DFT results

1. reaction Zr(C2H5)I3* → ZrI3* + C2H5* on Al-terminated D0₂₃-ZrAl3(110): rev-vdW-DF2 Zr-C distance in the transition state (breaking bond) 4.22 Å, magnitude of the transition state's imaginary frequency (rigid slab) 8 cm-1, zero-point correction to the forward barrier -0.01 eV